Simulation summary

Calculations on Zr5Al3N (P63/mcm, #193) with r²SCAN yield a net magnetic moment of 0.0 μB/atom.

With r2SCAN+rVV10, we obtain for NiAs-type magnesium telluride a net magnetic moment of 0.0 μB/atom.